1. Rh6PtCu (space group C2/m): r²SCAN formation energy per atom 0.01 eV per atom